First-principles data

GeVCSn in P3m1; GGA-PBEsol; DOS near EF (about ±0.2 eV): 0.665 states/eV per atom; average band velocity magnitude at EF: 2.715 10⁵ m/s; spin polarization near the Fermi level: -20.04 %; largest local magnetic moment (spin contribution): 1.049 μB
Ga₂In₂SSe₃ in P3m1, under biaxial strain of +3% in the (0001) plane; PET-OMat-S+D3(BJ) (machine-learned potential); V/N: 27.3 Å^3/atom
ZnPbSeTe in P3m1; WC; formation energy per atom: -0.28 eV atom⁻¹
RuZrGe₂Si₂ in C2, [010] axis strained uniaxially by -1%; GGA-PBE; strain energy per atom: 0.568 meV/atom; stress along the uniaxial loading direction (positive for tension): -1.089 GPa
Ga3AlN4 in P3m1, +1.2% biaxial strain in the (10-10) plane; PET-OMat-S (machine-learned potential); V/N: 11.7 Å^3/atom
anatase TiO2 in I41/amd, -2% biaxial strain in the (100) plane; r²SCAN; electron effective mass m*: 0.60 m_e [experiment: unstrained TiO2 (anatase, I41/amd): electron mass 1 m_e (single crystal)]
Cu2CoSnS4 in I-42m; SCAN (remark: not the ground state); DOS near EF (about ±0.2 eV): 0.097 states/eV per atom; spin polarization near the Fermi level: 4.29 %; largest local magnetic moment (spin contribution): 2.132 μB
YFeAsS in P4/nmm, ferromagnetic (110) planes stacked antiferromagnetically; GGA-PBE; V/N: 19.7 Å^3/atom
VCdAsO₆ in P1̄; PET-MAD-S 1.6 (machine-learned potential); bulk modulus: 53 GPa
ZnCd₄MgTe₆ in Cm; GGA-PBE; V/N: 34.8 Å^3/atom
AlGaScN₃ in I4mm, under biaxial strain of -1% in the (001) plane; CHGNet 0.3.0+D3(BJ) (machine-learned potential); V/N: 9.7 Å^3/atom
Al₄PAs₂Sb in R3m; vdW-DF-cx; calculated Eg: 0.54 eV